| compound | symmetry | case | theory | remark | result |
|---|---|---|---|---|---|
| BiAs3S6 | P21/m | two-dimensional crystal, 2-layer slab | HSE12 | - | computed Eg 1.5 eV |
| AuSi7C8 | Cm | well-separated dopants | AM05 | doubtful: it includes the strain energy of another functional's geometry | pairwise interaction energy ΔE_int (positive = repulsive) -1.928 eV |
| Pd4Pt2AlIn | I4/mmm | - | DFT (r2SCAN) | - | volume 15 A^3/atom |
| HfZrGe2 | Pmc21 | (010) surface, 5.3 Å film | rev-vdW-DF2 | doubtful: it includes the strain energy of another functional's geometry | surface energy σ 2.2 J/m2 |